Task: estimate the RPBE ΔSCF on r2SCAN+rVV10 geometries result for a surface Ir atom (bonded to 9 Ir, and to O of the adsorbate; level with the adsorbate-free surface's top heavy atom) beside intact adsorbed SO2 on clean Ir(111) (at a coverage of 0.98/nm²).
Answer: binding energy Eb of the iridium 4f7/2 level with respect to the Fermi energy after calibration to one experimental line 60.65 eV and Ir 4f7/2 CLS relative to the substrate component -0.16 eV